BEEF-vdW on rescaled rev-vdW-DF2 geometries gives inward boron diffusion at NbSi2(10-12) (Si-terminated) (1.0 B atoms/nm², from its most stable site up to 2.15 Å deep to that 2.15 to 4.3 Å deep) (remark: not checked against measurements; a lower minimum on the outer side makes the barrier from there higher; the saddle leads to a state with a displaced host atom; not the effective barrier, as the route passes a lower minimum that would trap the atom) an energy of the saddle point relative to the starting site, without zero-point energy of 1.62 eV.
r2SCAN meta-GGA gives Sn5Cu6 [C2/c, monoclinic] (η′-phase structure, axes b < c < a, β = 98°, in shear on (110) along [1-10], other stresses relaxed) an elastic strain energy per atom at a shear strain of 19.2% of 73.7 meV atom⁻¹ and an elastic strain energy per atom at a shear strain of 21% of 83.5 meV atom⁻¹.
r²SCAN ΔSCF on r²SCAN+rVV10 geometries gives a Cl atom (bonded to 2 Ir of the surface) of the adsorbed product of the step MoCl4* → MoCl3* + Cl* (earlier: MoCl5 dissociates at its bond to Cl) on adsorbate-free Ir(111) (coverage 0.98 per nm²) (remark: its lab check passed, but had no case like this; the product may have lower forms) a Cl 2p3/2 binding energy (referenced to the Fermi level, calibrated to one measured line) of 198.08 eV.
HSE06-D3(BJ)//r²SCAN+rVV10 predicts that the etch step (*Si)GeCl3 → *SiCl + GeCl2(g) (GeCl2 leaving; once the site has reacted with 2 HCl) on Si0.5Ge0.5(100)-2×1 with one Cl saturating the dangling bond of each dimer atom (at the Ge that starts bonded to Cl at 2.15, Cl at 2.15, Cl at 2.15 and Si at 2.43 Å, whose 2.15 Å bond breaks, whose 2.43 Å bond breaks, 1.22 nm² cell) (remark: includes the strain of a crowded layer; its k-points omit Γ, so the gap may be too wide; may include the relief of strain in an etched pit; one random arrangement of the alloy) has a computed electronic band gap of the thin slab model at the end of the step, including surface states, with any evolved gas removed of 2.02 eV, a highest occupied energy level of the slab relative to vacuum after the reaction step and removal of any gaseous product of -6.53 eV and a lowest unoccupied energy level of the slab relative to vacuum after the reaction step and removal of any gaseous product of -4.51 eV.
PBEsol ΔSCF on HSE06 geometries gives an O atom (bonded to 2 Al at 1.93 to 1.98 Å, 1 Zn at 1.98 Å and 1 In at 2.18 Å; 3.0 Å from the defect's centre; 0.5 Å into the amorphous In3GaZn2O8 from the interface) at an In vacancy with added H (charge -2; 2.3 Å into the amorphous In3GaZn2O8 from the interface) in a stack of amorphous Al2O3 film on amorphous In3GaZn2O8 (remark: atoms' shifts narrowly missed their lab check; one small model of the interface; includes a wider rearrangement of the stack; atoms move off their sites) a change in the same atom's O 1s binding energy on introducing the defect of -0.10 eV, a contribution of initial-state effects to the oxygen 1s XPS shift compared with the same atom without the defect of -0.33 eV and a final-state contribution to the O 1s core-level shift relative to the same atom without the defect of 0.23 eV.
r²SCAN+rVV10 predicts that WCl5 adsorbate on a clean GaN(10-10) substrate (coverage 1.01 per nm², intact) (remark: at best metastable, as a reacted form is lower in r2SCAN+rVV10) has a d_min(Cl_ads-Ga_surf) of 2.26 Å, a d_min(W_ads-N_surf) of 2.07 Å and a largest Δd(W-Cl) on adsorption of 0.386 Å.
HSE06 hybrid DFT gives a three-coordinated Si dangling-bond site (all three neighbours O) near the interface of SiO2 on a Si(001) substrate, interface model 2 (2.6 Å into the amorphous SiO2 from interface 1, total charge 0, reaction: Si-F + H2O → Si-OH + HF) (remark: one path at one site in one model; not checked against measurements) a forward reaction barrier of 1.62 eV, a reverse barrier of 0.84 eV and a reaction energy ΔEr (EFS − EIS) of 0.78 eV.
r2SCAN meta-GGA gives BAs (F-43m) with a substitutional silicon concentration of 1.1×10²¹ cm⁻³ (3.12% of the arsenic sublattice) (periodic array of neutral dopants, at the undoped r2SCAN lattice, no spin-orbit coupling) (remark: the same calculation in HSE06 missed its lab check) a computed bandgap shift upon doping, measured between the host-like band edges of -0.049 eV.